Relaxed structures from a DFT study of interstitial Li at the coherent twin boundary on (111) in BAs (F-43m); a rotation twin

They can include metastable forms, forms that only their symmetry keeps from distorting, and reference structures, such as a clean host or a free molecule. Many lattices were held, and may come from another functional. Learned potentials proposed many of the starting structures, and made any amorphous part.

A periodic cell with the fault and a point defect at one site (144 As, 144 B and 1 Li atoms, charge +1), relaxed in r2SCAN:
289
Lattice="10.1538 -5.8623 0 0 11.7246 0 0 0 33.2042" pbc="T T T"
As 5.079 -2.932 2.045
As 8.464 -2.932 2.045
As 0.003 -0.002 2.045
As 3.388 -0.001 2.045
As 6.772 0 2.045
As 1.696 2.931 2.045
As 5.081 2.931 2.045
As 8.465 2.929 2.045
As 0.003 5.861 2.045
As 3.389 5.862 2.045
As 6.772 5.861 2.045
As 1.696 8.792 2.045
B 6.772 -3.909 2.734
B 1.696 -0.979 2.734
B 5.08 -0.978 2.736
B 8.464 -0.977 2.734
B 0.003 1.953 2.734
B 3.389 1.954 2.734
B 6.773 1.953 2.737
B 1.696 4.885 2.734
B 5.081 4.885 2.736
B 8.465 4.883 2.734
B 0.004 7.815 2.736
B 3.388 7.816 2.737
As 6.768 -3.908 4.805
As 5.078 -0.977 4.808
As 8.461 -0.975 4.805
As 0.003 1.953 4.805
As 3.392 1.954 4.805
As 6.772 1.953 4.809
As 1.699 4.887 4.805
As 5.082 4.885 4.808
As 8.464 4.88 4.805
As 0.003 7.813 4.808
As 3.388 7.815 4.809
As 1.696 10.742 4.805
B 8.464 -4.887 5.486
B 3.389 -1.956 5.503
B 6.771 -1.954 5.497
B 1.697 0.975 5.486
B 5.081 0.976 5.503
B 8.465 0.977 5.503
B 0.003 3.909 5.486
B 3.39 3.908 5.497
B 6.772 3.906 5.502
B 1.696 6.84 5.503
B 5.079 6.838 5.503
B 0.003 9.768 5.498
As 6.754 -1.945 7.568
As 1.729 0.956 7.551
As 5.084 0.977 7.574
As 8.461 0.979 7.574
As 0.003 3.946 7.551
As 3.406 3.917 7.568
As 6.771 3.903 7.574
As 1.698 6.841 7.574
As 5.076 6.839 7.574
As 8.431 6.819 7.551
As 0.003 9.748 7.568
As 3.389 9.765 7.574
B 8.431 -2.913 8.259
B 3.404 -0.01 8.277
B 6.773 0.003 8.275
B 1.73 2.95 8.259
B 5.084 2.927 8.275
B 8.461 2.928 8.275
B 0.003 5.88 8.277
B 3.387 5.865 8.275
B 6.757 5.852 8.277
B 1.699 8.79 8.275
B 5.077 8.79 8.275
B 0.003 11.684 8.259
Li 0.003 1.954 9.089
As 8.416 -2.904 10.404
As 3.393 -0.004 10.369
As 6.767 0.007 10.369
As 5.091 2.93 10.369
As 8.46 2.92 10.369
As 1.745 2.958 10.404
As 0.003 5.866 10.369
As 3.393 5.87 10.369
As 6.768 5.858 10.369
As 1.7 8.783 10.369
As 5.07 8.792 10.369
As 0.003 11.667 10.404
B 6.735 -1.934 11.083
B 1.703 0.971 11.071
B 5.078 0.98 11.071
B 8.462 0.971 11.071
B 0.003 3.915 11.072
B 3.425 3.928 11.083
B 6.777 3.906 11.071
B 1.698 6.834 11.071
B 5.082 6.842 11.071
B 8.457 6.833 11.072
B 0.003 9.726 11.084
B 3.383 9.768 11.071
As 8.464 -4.887 13.144
As 6.765 -1.952 13.15
As 1.696 0.975 13.143
As 5.08 0.976 13.14
As 8.463 0.975 13.14
As 0.003 3.907 13.144
As 6.773 3.906 13.14
As 1.696 6.837 13.14
As 5.08 6.839 13.14
As 0.003 9.761 13.15
As 3.387 9.768 13.14
As 3.394 3.91 13.15
B 6.77 -3.909 13.829
B 5.074 -0.976 13.833
B 8.462 -0.978 13.829
B 0.003 1.952 13.828
B 3.389 1.953 13.829
B 6.772 1.952 13.829
B 1.697 4.885 13.83
B 5.085 4.886 13.833
B 8.464 4.881 13.83
B 0.002 7.809 13.833
B 3.387 7.815 13.83
B 1.695 10.744 13.83
As 6.772 -3.91 15.903
As 1.695 -0.979 15.903
As 5.078 -0.978 15.904
As 8.464 -0.979 15.903
As 0.002 1.952 15.902
As 3.387 1.952 15.903
As 6.772 1.952 15.902
As 1.695 4.883 15.903
As 5.081 4.884 15.904
As 8.464 4.883 15.903
As 0.003 7.813 15.904
As 3.387 7.814 15.902
B 5.079 -2.933 16.59
B 8.464 -2.933 16.59
B 0.002 -0.002 16.59
B 3.386 -0.001 16.592
B 6.771 -0.002 16.59
B 1.695 2.929 16.59
B 5.08 2.929 16.59
B 8.464 2.929 16.59
B 0.002 5.859 16.591
B 3.387 5.861 16.59
B 6.772 5.861 16.591
B 1.695 8.791 16.59
As 5.079 -2.933 18.663
As 8.464 -2.933 18.663
As 0.002 -0.002 18.663
As 3.386 -0.001 18.664
As 6.771 -0.002 18.663
As 1.694 2.929 18.663
As 5.079 2.929 18.663
As 8.464 2.929 18.663
As 0.002 5.86 18.664
As 3.387 5.86 18.663
As 6.772 5.861 18.663
As 1.694 8.792 18.663
B 8.464 -4.887 19.351
B 3.387 -1.956 19.351
B 6.771 -1.956 19.351
B 1.694 0.975 19.351
B 5.079 0.975 19.351
B 8.463 0.975 19.351
B 0.002 3.906 19.351
B 3.387 3.906 19.351
B 6.771 3.906 19.351
B 1.694 6.837 19.351
B 5.079 6.838 19.351
B 0.002 9.769 19.351
As 8.463 -4.887 21.423
As 3.386 -1.956 21.423
As 6.771 -1.956 21.423
As 1.694 0.975 21.423
As 5.079 0.975 21.423
As 8.463 0.975 21.423
As 0.002 3.906 21.423
As 3.386 3.907 21.423
As 6.771 3.907 21.423
As 1.694 6.838 21.423
As 5.079 6.838 21.423
As 0.002 9.769 21.423
B 6.771 -3.91 22.111
B 1.694 -0.979 22.111
B 5.078 -0.979 22.111
B 8.463 -0.979 22.111
B 0.002 1.952 22.111
B 3.386 1.952 22.111
B 6.771 1.952 22.111
B 1.694 4.883 22.111
B 5.079 4.883 22.111
B 8.463 4.884 22.111
B 0.002 7.815 22.111
B 3.386 7.815 22.111
As 6.771 -3.91 24.181
As 1.694 -0.979 24.181
As 5.079 -0.978 24.181
As 8.463 -0.978 24.181
As 0.002 1.953 24.182
As 3.386 1.953 24.181
As 6.771 1.953 24.181
As 1.694 4.884 24.181
As 5.079 4.884 24.181
As 8.463 4.884 24.181
As 0.002 7.815 24.181
As 3.386 7.815 24.181
B 5.079 -2.933 24.871
B 8.463 -2.933 24.872
B 0.002 -0.002 24.871
B 3.386 -0.002 24.872
B 6.771 -0.002 24.872
B 1.694 2.93 24.872
B 5.079 2.93 24.871
B 8.463 2.93 24.871
B 0.002 5.861 24.871
B 3.386 5.861 24.872
B 6.771 5.861 24.872
B 1.694 8.792 24.872
As 5.079 -2.932 26.965
As 8.464 -2.932 26.965
As 0.002 -0.001 26.965
As 3.387 -0.001 26.964
As 6.771 -0.001 26.964
As 1.695 2.93 26.965
As 5.079 2.93 26.965
As 8.464 2.93 26.964
As 0.002 5.861 26.965
As 3.387 5.861 26.965
As 6.772 5.861 26.964
As 1.695 8.792 26.965
B 6.772 -3.909 27.659
B 1.695 -0.978 27.659
B 5.079 -0.978 27.659
B 8.464 -0.978 27.659
B 0.002 1.953 27.659
B 3.387 1.953 27.659
B 6.772 1.953 27.659
B 1.695 4.884 27.659
B 5.079 4.884 27.659
B 8.464 4.884 27.659
B 0.002 7.815 27.659
B 3.387 7.815 27.659
As 6.772 -3.909 29.727
As 1.695 -0.978 29.727
As 5.079 -0.978 29.727
As 8.464 -0.978 29.727
As 0.003 1.953 29.727
As 3.387 1.953 29.727
As 6.772 1.953 29.727
As 1.695 4.884 29.727
As 5.079 4.884 29.727
As 8.464 4.884 29.727
As 0.003 7.815 29.727
As 3.387 7.815 29.727
B 8.464 -4.886 30.416
B 3.387 -1.955 30.416
B 6.772 -1.955 30.416
B 1.695 0.976 30.416
B 5.08 0.976 30.416
B 8.464 0.976 30.416
B 0.003 3.907 30.416
B 3.387 3.907 30.416
B 6.772 3.907 30.416
B 1.695 6.838 30.416
B 5.08 6.839 30.416
B 0.003 9.77 30.416
As 8.464 -4.886 32.487
As 3.387 -1.955 32.487
As 6.772 -1.955 32.487
As 1.695 0.976 32.487
As 5.079 0.976 32.487
As 8.464 0.976 32.487
As 0.003 3.907 32.487
As 3.387 3.908 32.487
As 6.772 3.907 32.487
As 1.695 6.839 32.487
As 5.08 6.839 32.487
As 0.003 9.769 32.487
B 5.08 -2.932 33.177
B 8.464 -2.932 33.177
B 0.003 -0.001 33.177
B 3.387 -0.001 33.178
B 6.772 -0.001 33.178
B 1.695 2.93 33.177
B 5.08 2.931 33.177
B 8.464 2.93 33.178
B 0.003 5.862 33.177
B 3.388 5.862 33.178
B 6.772 5.862 33.177
B 1.695 8.792 33.178

A periodic cell with the fault and a point defect at one site (144 As, 144 B and 1 Li atoms, charge +1), relaxed in r2SCAN:
289
Lattice="10.1538 -5.8623 0 0 11.7246 0 0 0 33.2042" pbc="T T T"
Li 1.697 0.992 1.352
As 8.458 -2.926 2.054
As 3.477 -0.052 2.095
As 6.789 0 2.055
As 10.147 0.02 2.055
As 5.082 2.936 2.054
As 8.451 2.918 2.055
As 1.692 3.046 2.097
As 10.064 5.812 2.093
As 3.393 5.883 2.055
As 6.751 5.862 2.055
As 1.693 8.791 2.054
As 5.089 8.781 2.055
B 10.142 -3.897 2.763
B 5.14 -1.01 2.777
B 8.472 -0.975 2.756
B 6.765 1.948 2.756
B 3.398 1.965 2.763
B 10.15 1.965 2.756
B 5.069 4.887 2.756
B 8.401 4.852 2.777
B 1.693 4.963 2.779
B 3.39 7.828 2.756
B 6.775 7.811 2.756
B 1.693 10.736 2.762
As 6.77 -3.908 4.828
As 1.693 -0.977 4.834
As 5.089 -0.981 4.844
As 8.465 -0.975 4.828
As 0 1.956 4.834
As 3.386 1.956 4.834
As 6.77 1.954 4.828
As 1.693 4.9 4.845
As 5.076 4.888 4.828
As 8.452 4.881 4.844
As -0.001 7.82 4.828
As 3.387 7.819 4.828
B 8.46 -4.885 5.519
B 3.388 -1.954 5.519
B 6.779 -1.957 5.524
B 1.693 0.978 5.518
B 5.081 0.978 5.519
B 8.463 0.979 5.518
B 0.001 3.913 5.519
B 3.386 3.913 5.519
B 6.762 3.905 5.524
B 10.152 3.908 5.519
B 5.078 6.841 5.518
B 1.693 6.851 5.525
As 8.462 -4.885 7.59
As 3.386 -1.953 7.59
As 6.773 -1.955 7.593
As 1.693 0.978 7.59
As 5.078 0.977 7.591
As 8.462 0.978 7.589
As 0.001 3.91 7.591
As 3.385 3.91 7.591
As 6.767 3.908 7.593
As 1.693 6.844 7.593
As 5.078 6.84 7.589
As 0 9.771 7.591
B 5.079 -2.931 8.279
B 8.464 -2.931 8.281
B 0.001 0.001 8.278
B 3.386 0.001 8.279
B 6.771 0 8.279
B 1.693 2.932 8.279
B 5.076 2.931 8.28
B 8.461 2.931 8.279
B 0.001 5.864 8.279
B 3.386 5.864 8.279
B 6.769 5.863 8.279
B 1.693 8.796 8.281
As 5.077 -2.931 10.372
As 8.463 -2.931 10.373
As 0 0 10.372
As 3.385 0 10.372
As 6.77 0 10.373
As 1.693 2.931 10.372
As 5.076 2.931 10.373
As 8.462 2.931 10.373
As 0 5.863 10.372
As 3.385 5.862 10.373
As 6.769 5.863 10.373
As 1.693 8.794 10.373
B 8.462 -4.886 11.065
B 3.385 -1.954 11.065
B 6.769 -1.955 11.065
B 1.692 0.977 11.065
B 5.077 0.977 11.065
B 8.462 0.977 11.065
B 0 3.908 11.065
B 3.384 3.908 11.065
B 6.769 3.908 11.065
B 1.692 6.839 11.065
B 5.077 6.839 11.065
B 0 9.771 11.065
As 8.461 -4.886 13.134
As 3.385 -1.954 13.134
As 6.769 -1.955 13.134
As 1.692 0.976 13.134
As 5.077 0.976 13.134
As 8.462 0.977 13.133
As 0 3.908 13.134
As 3.384 3.907 13.134
As 6.769 3.908 13.133
As 1.692 6.839 13.134
As 5.077 6.839 13.133
As 0 9.77 13.134
B 6.769 -3.909 13.821
B 1.692 -0.978 13.821
B 5.077 -0.978 13.821
B 8.461 -0.978 13.821
B 0 1.953 13.821
B 3.384 1.953 13.821
B 6.769 1.953 13.821
B 1.692 4.885 13.821
B 5.076 4.885 13.821
B 8.461 4.884 13.821
B 0 7.816 13.821
B 3.384 7.816 13.821
As 6.769 -3.909 15.893
As 5.077 -0.978 15.893
As 8.461 -0.978 15.893
As 0 1.953 15.893
As 3.384 1.953 15.893
As 6.769 1.953 15.892
As 1.692 4.884 15.893
As 5.077 4.884 15.893
As 8.461 4.884 15.892
As 0 7.816 15.892
As 3.384 7.815 15.893
As 1.692 10.746 15.893
B 8.461 -2.932 16.581
B 3.384 -0.001 16.581
B 6.769 -0.001 16.581
B 1.692 2.93 16.581
B 5.076 2.93 16.581
B 8.461 2.93 16.581
B 0 5.861 16.581
B 3.384 5.861 16.581
B 6.769 5.861 16.581
B 1.692 8.792 16.581
B 5.077 8.792 16.581
B -0.001 11.723 16.581
As 5.077 -2.932 18.652
As 8.461 -2.933 18.653
As 3.384 -0.001 18.653
As 6.769 -0.001 18.653
As 1.692 2.93 18.653
As 5.077 2.93 18.652
As 8.461 2.93 18.653
As 0 5.861 18.652
As 3.385 5.861 18.652
As 6.769 5.861 18.653
As 1.692 8.792 18.653
As 0 11.723 18.653
B 6.769 -1.955 19.342
B 1.692 0.976 19.342
B 5.077 0.976 19.341
B 8.461 0.976 19.341
B 0 3.907 19.342
B 3.384 3.907 19.341
B 6.769 3.907 19.342
B 1.692 6.838 19.341
B 5.077 6.838 19.341
B 8.461 6.838 19.342
B 0 9.769 19.342
B 3.385 9.769 19.342
As 8.461 -4.886 21.413
As 3.385 -1.955 21.413
As 6.769 -1.955 21.413
As 1.692 0.976 21.413
As 5.077 0.976 21.413
As 8.462 0.976 21.412
As 0 3.908 21.413
As 3.385 3.908 21.413
As 6.769 3.907 21.413
As 1.692 6.839 21.413
As 5.077 6.839 21.412
As 0 9.77 21.413
B 6.769 -3.909 22.102
B 1.692 -0.978 22.102
B 5.077 -0.978 22.102
B 8.461 -0.977 22.102
B 0 1.953 22.102
B 3.385 1.953 22.102
B 6.77 1.953 22.102
B 1.692 4.885 22.102
B 5.077 4.885 22.102
B 8.461 4.884 22.102
B 0 7.815 22.102
B 3.385 7.815 22.102
As 6.769 -3.909 24.172
As 1.693 -0.978 24.172
As 5.078 -0.977 24.172
As 8.462 -0.977 24.171
As 0 1.954 24.171
As 3.385 1.954 24.171
As 6.77 1.954 24.172
As 1.693 4.885 24.172
As 5.078 4.886 24.171
As 8.461 4.885 24.172
As 0 7.816 24.172
As 3.386 7.815 24.171
B 5.077 -2.931 24.864
B 8.46 -2.931 24.861
B 0 -0.001 24.861
B 3.385 -0.001 24.862
B 6.769 0 24.864
B 1.692 2.931 24.862
B 5.078 2.932 24.861
B 8.462 2.931 24.864
B 0 5.862 24.864
B 3.385 5.862 24.864
B 6.769 5.862 24.864
B 1.693 8.791 24.861
As 5.077 -2.931 26.958
As 8.458 -2.929 26.952
As 3.387 -0.001 26.954
As 6.77 0.001 26.957
As 1.693 2.933 26.953
As 5.08 2.933 26.952
As 8.462 2.931 26.957
As 0 5.862 26.957
As 3.386 5.862 26.957
As 6.77 5.863 26.957
As 10.153 5.862 26.953
As 1.692 8.79 26.953
B 10.151 -3.906 27.642
B 3.389 1.957 27.642
B 1.693 10.744 27.642
B 6.769 -3.908 27.654
B 5.078 -0.977 27.653
B 8.462 -0.976 27.653
B 6.77 1.955 27.653
B 1.693 4.886 27.653
B 5.078 4.886 27.653
B 8.461 4.885 27.653
B 0 7.816 27.653
B 3.385 7.816 27.653
As 6.768 -3.907 29.722
As 10.141 -3.901 29.705
As 5.078 -0.977 29.722
As 8.46 -0.976 29.722
As 3.397 1.962 29.705
As 6.77 1.955 29.722
As 1.692 4.888 29.721
As 5.078 4.887 29.722
As 8.46 4.885 29.721
As 0 7.816 29.722
As 3.385 7.815 29.722
As 1.692 10.734 29.705
B 1.693 0.978 30.336
B 3.387 -1.954 30.412
B 6.77 -1.954 30.416
B 5.079 0.976 30.412
B 8.461 0.978 30.416
B 0 3.911 30.412
B 3.384 3.912 30.412
B 6.768 3.908 30.416
B 10.152 3.908 30.412
B 1.692 6.841 30.416
B 5.077 6.84 30.416
B 8.46 6.838 30.413
As 1.692 0.979 32.372
As 8.454 -4.881 32.486
As 6.77 -1.953 32.488
As 10.147 -1.947 32.486
As 5.085 0.981 32.486
As 8.461 0.979 32.489
As 3.391 3.916 32.486
As 6.768 3.909 32.489
As 10.152 3.902 32.486
As 1.692 6.842 32.488
As 5.077 6.84 32.489
As 3.386 9.764 32.486
B 5.082 -2.931 33.185
B 8.462 -2.93 33.185
B 3.399 -0.007 33.173
B 6.772 -0.002 33.185
B 5.077 2.933 33.185
B 8.458 2.932 33.185
B 1.692 2.951 33.173
B 0.001 5.869 33.185
B 3.384 5.869 33.185
B 6.766 5.861 33.185
B 10.14 5.856 33.172
B 1.692 8.795 33.185

A periodic cell with the fault and a point defect at one site (144 As, 144 B and 1 Li atoms, charge +1), relaxed in r2SCAN:
289
Lattice="10.1538 -5.8623 0 0 11.7246 0 0 0 33.2042" pbc="T T T"
As 8.442 -2.92 2.042
As 3.425 -0.022 2.018
As 6.775 0.001 2.048
As 10.151 0.005 2.048
As 5.097 2.943 2.041
As 8.46 2.927 2.048
As 1.693 2.978 2.018
As 10.115 5.84 2.019
As 3.388 5.867 2.048
As 6.764 5.864 2.048
As 1.693 8.771 2.041
As 5.079 8.789 2.048
B 10.118 -3.886 2.731
B 8.464 -0.972 2.748
B 3.423 1.977 2.731
B 6.773 1.951 2.748
B 10.149 1.954 2.748
B 5.076 4.891 2.748
B 3.39 7.816 2.748
B 6.766 7.813 2.748
B 1.693 10.706 2.731
B 5.096 -0.987 2.75
B 1.693 4.907 2.75
B 8.444 4.875 2.75
Li 1.697 0.981 3.444
As 5.081 -0.979 4.822
As 8.457 -0.972 4.821
As 10.151 1.948 4.821
As 6.777 1.955 4.821
As 1.692 4.89 4.822
As 5.082 4.891 4.821
As 8.458 4.883 4.822
As 3.387 7.81 4.821
As 6.762 7.818 4.821
As 10.114 -3.884 4.854
As 3.426 1.978 4.855
As 1.693 10.702 4.854
B 6.771 -1.955 5.517
B 10.151 -1.933 5.524
B 5.097 0.97 5.524
B 8.462 0.977 5.517
B 3.388 3.929 5.524
B 6.768 3.907 5.517
B 10.138 3.896 5.523
B 1.692 6.842 5.517
B 5.077 6.84 5.517
B 8.443 6.832 5.524
B 3.401 9.758 5.523
B 1.693 0.978 5.561
As 6.77 -1.955 7.588
As 10.152 -1.95 7.594
As 1.693 0.977 7.613
As 5.082 0.975 7.594
As 8.461 0.977 7.588
As 3.386 3.913 7.594
As 6.769 3.908 7.588
As 10.15 3.904 7.594
As 1.692 6.839 7.588
As 5.077 6.839 7.588
As 8.457 6.838 7.594
As 3.388 9.767 7.594
B 5.08 -2.933 8.281
B 8.461 -2.931 8.28
B 3.39 -0.004 8.282
B 6.772 -0.002 8.282
B 1.692 2.937 8.283
B 5.078 2.931 8.28
B 8.459 2.929 8.281
B 0 5.866 8.281
B 3.385 5.866 8.282
B 6.766 5.86 8.282
B 10.149 5.859 8.282
B 1.692 8.792 8.28
As 5.078 -2.933 10.374
As 8.461 -2.932 10.374
As 3.386 -0.002 10.376
As 6.77 -0.001 10.375
As 1.692 2.932 10.376
As 5.077 2.93 10.374
As 8.461 2.93 10.374
As 0 5.863 10.374
As 3.385 5.863 10.375
As 6.768 5.861 10.375
As 10.152 5.86 10.376
As 1.692 8.792 10.374
B 6.769 -1.955 11.067
B 1.692 0.976 11.066
B 5.078 0.976 11.067
B 8.461 0.976 11.068
B -0.001 3.909 11.067
B 3.385 3.908 11.067
B 6.769 3.907 11.067
B 1.692 6.838 11.067
B 5.077 6.839 11.068
B 8.46 6.839 11.067
B -0.001 9.768 11.067
B 3.385 9.768 11.067
As 8.461 -4.886 13.136
As 6.769 -1.955 13.136
As 1.692 0.976 13.136
As 5.077 0.976 13.136
As 8.461 0.976 13.136
As 0 3.908 13.136
As 3.384 3.908 13.136
As 6.769 3.907 13.136
As 1.692 6.839 13.136
As 5.077 6.838 13.136
As 0 9.769 13.136
As 3.385 9.769 13.136
B 5.077 -0.978 13.824
B 8.461 -0.978 13.824
B -0.001 1.953 13.823
B 3.384 1.953 13.823
B 6.769 1.953 13.824
B 1.692 4.885 13.824
B 5.077 4.884 13.824
B 8.461 4.884 13.823
B 0 7.815 13.824
B 3.384 7.815 13.824
B 6.769 7.815 13.824
B 1.692 10.746 13.823
As 6.769 -3.909 15.895
As 1.692 -0.978 15.895
As 5.077 -0.978 15.895
As 8.461 -0.978 15.895
As 0 1.954 15.895
As 3.384 1.954 15.895
As 6.769 1.953 15.895
As 1.692 4.885 15.895
As 5.077 4.885 15.895
As 8.461 4.885 15.895
As 0 7.816 15.895
As 3.384 7.816 15.895
B 5.077 -2.932 16.584
B 8.461 -2.932 16.584
B 0 -0.001 16.583
B 3.384 -0.001 16.584
B 6.769 -0.001 16.584
B 1.692 2.931 16.584
B 5.077 2.931 16.584
B 8.461 2.931 16.583
B 0 5.862 16.584
B 3.384 5.862 16.584
B 6.769 5.862 16.584
B 1.692 8.793 16.584
As 5.077 -2.931 18.656
As 8.462 -2.931 18.655
As 0 0 18.656
As 3.385 0 18.655
As 6.769 0 18.655
As 1.692 2.932 18.655
As 5.077 2.932 18.656
As 8.462 2.932 18.655
As 0 5.863 18.656
As 3.385 5.863 18.655
As 6.769 5.863 18.655
As 1.692 8.794 18.655
B 8.461 -4.885 19.344
B 3.385 -1.954 19.344
B 6.769 -1.954 19.344
B 1.692 0.977 19.344
B 5.077 0.977 19.344
B 8.462 0.978 19.344
B 0 3.908 19.344
B 3.385 3.909 19.344
B 6.769 3.909 19.344
B 1.692 6.84 19.344
B 5.077 6.84 19.344
B 0 9.771 19.344
As 8.462 -4.885 21.415
As 3.385 -1.953 21.416
As 6.77 -1.953 21.416
As 1.693 0.978 21.416
As 5.078 0.978 21.415
As 8.462 0.978 21.415
As 0 3.909 21.416
As 3.385 3.909 21.416
As 6.77 3.909 21.416
As 1.693 6.84 21.415
As 5.077 6.84 21.415
As 0.001 9.771 21.415
B 6.77 -3.908 22.104
B 1.693 -0.977 22.105
B 5.077 -0.977 22.104
B 8.462 -0.976 22.104
B 0 1.955 22.105
B 3.385 1.955 22.104
B 6.77 1.955 22.105
B 1.693 4.886 22.104
B 5.077 4.886 22.105
B 8.462 4.886 22.104
B 0 7.817 22.104
B 3.385 7.817 22.104
As 6.77 -3.907 24.174
As 1.693 -0.976 24.175
As 5.078 -0.976 24.174
As 8.462 -0.976 24.175
As 0.001 1.955 24.175
As 3.385 1.955 24.174
As 6.77 1.955 24.175
As 1.693 4.886 24.175
As 5.078 4.887 24.175
As 8.462 4.886 24.174
As 0.001 7.817 24.174
As 3.385 7.817 24.174
B 5.077 -2.93 24.865
B 8.462 -2.93 24.865
B 0.001 0.001 24.866
B 3.385 0.001 24.865
B 6.77 0.001 24.865
B 1.693 2.932 24.865
B 5.078 2.932 24.865
B 8.462 2.932 24.865
B 0 5.863 24.865
B 3.385 5.863 24.865
B 6.77 5.863 24.865
B 1.693 8.794 24.865
As 5.077 -2.93 26.958
As 8.461 -2.93 26.958
As 0 0.001 26.959
As 3.385 0.001 26.958
As 6.769 0.001 26.958
As 1.693 2.932 26.958
As 5.077 2.932 26.959
As 8.462 2.932 26.958
As 0 5.863 26.958
As 3.385 5.863 26.958
As 6.77 5.863 26.958
As 1.693 8.794 26.958
B 6.769 -3.907 27.653
B 1.693 -0.976 27.653
B 5.077 -0.976 27.653
B 8.462 -0.976 27.653
B 0 1.955 27.653
B 3.385 1.955 27.653
B 6.77 1.955 27.653
B 1.693 4.886 27.653
B 5.078 4.887 27.653
B 8.462 4.886 27.653
B 0.001 7.817 27.653
B 3.385 7.817 27.653
As 6.768 -3.907 29.721
As 1.692 -0.977 29.721
As 5.077 -0.976 29.721
As 8.461 -0.976 29.72
As -0.001 1.956 29.721
As 3.385 1.956 29.721
As 6.77 1.955 29.72
As 1.692 4.887 29.72
As 5.078 4.887 29.72
As 8.461 4.886 29.721
As 0 7.816 29.721
As 3.385 7.816 29.721
B 8.461 -4.884 30.41
B 3.385 -1.954 30.409
B 6.769 -1.953 30.412
B 1.693 0.978 30.41
B 5.078 0.979 30.409
B 8.462 0.978 30.413
B -0.001 3.91 30.41
B 3.386 3.91 30.41
B 6.77 3.909 30.412
B 1.692 6.84 30.412
B 5.077 6.84 30.413
B 0 9.77 30.409
As 8.456 -4.883 32.48
As 6.768 -1.953 32.483
As 10.15 -1.95 32.48
As 1.692 0.978 32.481
As 5.082 0.979 32.48
As 8.461 0.978 32.484
As 3.388 3.913 32.48
As 6.771 3.91 32.483
As 10.152 3.904 32.48
As 1.692 6.839 32.483
As 5.077 6.84 32.485
As 3.386 9.766 32.48
B 5.078 -2.931 33.179
B 8.461 -2.93 33.174
B 3.388 -0.001 33.159
B 6.771 0 33.179
B 1.693 2.936 33.159
B 5.078 2.933 33.173
B 8.46 2.931 33.179
B 0 5.865 33.178
B 3.385 5.865 33.179
B 6.768 5.862 33.179
B 10.151 5.862 33.159
B 1.692 8.793 33.174
